First-principles data

At the r2SCAN+rVV10 level, Ni(001) on CoSi(110) (FeSi structure) shows an interface distance d_int of 1.32 Å.

At the r2SCAN+rVV10 level, Li(110) on MoN(10−11) (δ-MoN structure) shows an interface distance d_int of 1.27 Å.